monoclinic gallium(III) oxide, Rh_Ga, Ga sublattice position coordinated by 6 O atoms, mean separation 2.00 Å, total spin magnetization 1 μB (charge state +1), 0 μB (charge state 0) by DFT-r2SCAN → offset ΔQ of the potential energy curve minima for charge states +1 and 0 1.14 amu^½ Å, maximum displacement of any atom between the q = +1 and q = 0 geometries 0.07 Å
reaction Ir(MeCp)(cod)* → Ir(cyclo[C(CH2)CHCHCHCH])(cod)* + H* on Ir(211) precovered with 5.5 H per nm², 1.82 nm² cell, cod: 1,5-cyclooctadiene by harmonic transition-state theory on r²SCAN+rVV10//rev-vdW-DF2 (remark: the same calculation in rev-vdW-DF2 missed its lab check on clean surfaces' barriers; an adsorbate's ring lies on the surface, and has nearly left its metal; the barrier may be far too high, as the path may not begin at the reactant's lowest pose; may be too fast, as any rise to the separated fragments isn't counted) → decadic logarithm of the forward rate coefficient in s⁻¹ at 200 °C 6.7, decadic logarithm of the forward rate coefficient in s⁻¹ at 300 °C 7.7, decadic logarithm of the forward rate coefficient in s⁻¹ at 400 °C 8.3
reaction Ru(Me-amd)2(CO)2* → Ru(CH3NC(CH3)NCH2)(Me-amd)(CO)2* + H* on Ru(0001) precovered with 13.2 Al per nm², 1.59 nm² cell, Me-amd: N,N'-dimethylacetamidinate by r²SCAN+rVV10//rev-vdW-DF2 (remark: the same calculation in rev-vdW-DF2 missed its lab check on clean surfaces' barriers; the barrier may be too high, as the path starts above the reactants' lowest state; the surface itself rearranges; the layer rearranges into a higher form than its reference, and a lower one may exist; the search may have missed a lower arrangement of the layer) → reaction barrier measured from the adsorbed reactant 1.88 eV, transition-state energy referenced to the vapor-phase reactant -0.43 eV
P vacancy near the HfO₂/In-terminated InP(001) interface, 2.0 Å into the InP from interface 2, the lower cation-terminated (001) face of InP against HfO2, at a site bonded to 4 In by DFT-HSE06 (remark: one site in one model) → integrated spin density in charge state +1 0.00 μB, closest In–In distance across the vacancy at charge +1 3.31 Å
gas-phase dissociative ionization e⁻ + Nb(O)H(OiPr)2 → Nb(O)H(OiPr) + OiPr⁺ (rearranged) + 2 e⁻ by B2GP-PLYP-D3(BJ)//ωB97X-D3(BJ) (remark: not checked against measurements) → reaction threshold energy from thermochemistry at 0 K 10.72 eV
clean MgO(100), surface Mg atom (bonded to 5 O, and to Cl of the adsorbate; 0.1 Å above the adsorbate-free surface's top heavy atom; one of 3 alike) beside intact adsorbed SiHCl3, coverage 0.71 × 10¹⁴ cm⁻² by r²SCAN ΔSCF on r²SCAN+rVV10 geometries (remark: its lab check passed, but had no case like this; its calibration, in a metal, may not carry over; a bond of the surface opens) → Mg 2p3/2 core-level binding energy (CLBE, from the surface's pre-adsorption vacuum level, aligned to one measured peak) 53.90 eV
a-InZnO (In:Zn = 1:3), O atom (neighbours Zn at 1.90 Å (which has 4 O), Zn at 1.95 Å (4 O), Zn at 1.97 Å (4 O), Zn at 2.05 Å (4 O)), defect-free, melt-quenched sample 7, broadened by 1 eV, energy scale aligned to the experimental peak of ZnO by r²SCAN with a full core hole (remark: such values missed their lab check; a learned potential made the glass) → leading-edge position of the O K-edge XAS at σ_abs = 0.25 Mb 532.20 eV, spectral centroid E_c of the oxygen K-edge absorption in the range 528 to 548 eV 538.77 eV, O K-edge XANES peak energy (peak 1 of 2) 535.6 eV, position of the 2nd of 2 oxygen K-edge absorption peaks 540.4 eV
single Cr adatom on fully H-passivated 4H-SiC(0001), one H on every outermost Si atom by r²SCAN+rVV10 → nearest-neighbour distance to H at the preferred adsorption site 2.20 Å, perpendicular height over the clean surface's highest atom, in the most favorable site 1.34 Å, net atomic charge from Bader analysis at the most stable site 0.22 e, Hirshfeld spin moment (absolute value) of the adsorbed atom at its global-minimum adsorption site 5.40 μB
rock-salt tantalum carbide, diffusion of the Zr_Ta-Vac_Ta complex, path: the lowest for long-range travel by DFT-PBEsol (remark: not checked against measurements) → migration barrier E_m 5.63 eV
HfZrO4 (Pc), W on Hf's site next to interstitial O, polar orthorhombic phase, Hf and Zr in alternate (001) planes, charge +1, spin 1/2, about C1 symmetry, nucleus: O with 1 W at 1.95 Å, 1 O at 1.97 Å and 2 Zr at 2.31 to 2.53 Å, part of the defect and with the most spin by PBEsol on HSE06 geometries (remark: this charge is never the stable one) → ¹⁷O hyperfine coupling (A_xx + A_yy + A_zz)/3 -29.4 MHz, anisotropic ¹⁷O hyperfine coupling constant b (A∥ = a + 2b) -81.6 MHz, ¹⁷O quadrupole coupling constant -5.16 MHz, spin density integrated over the atom's Voronoi cell 0.511 electrons
a-InGaO (In:Ga = 1:2), Ga atom (bonded to 5 O; 3.26 Å from the defect) at an O vacancy holding one H (charge +1; as H on metal; the missing O was bonded to 1 In and 2 Ga; nearest metals Ga at 1.8 Å, Ga at 1.9 Å, In at 2.1 Å, Ga at 3.0 Å and Ga at 3.3 Å) by LAK on r²SCAN geometries (remark: such values missed their lab check; a learned potential made the glass) → C_Q(⁷¹Ga) 11.6 MHz
hydrogenated amorphous silicon carbide (SiC:H) with 42% H (modelled as Si40C44H60), reaction Si-C + H2S → Si-SH + H-C of one molecule with one Si-C bond, at one 1.86 Å bond picked as typical, with the attacked Si bonded to 1 H and 3 C, and the leaving C to 4 Si at angles of 95°, 104° and 109° to the bond, before the molecule comes by r²SCAN+rVV10 (remark: the glass is a bond-switching model) → q_Bader(attacked Si) 2.76 e, leaving C Bader charge -2.66 e